Bi4Se4ICl3 (space group Pm) by DFT (r2SCAN) → formation energy per atom -0.7 eV/atom
intermetallic YAu4Sn (space group P4/mmm) by DFT-PBEsol → formation energy per atom -0.5 eV/atom
YZr5N6 (space group C2/m) by r2SCAN+SOC (remark: doubtful: it includes the strain energy of another functional's geometry) → formation energy per atom -1.9 eV/atom
Ag4SiGeSe2Te4 (space group Cm) by DFT-PBEsol → formation energy per atom -0.1 eV/atom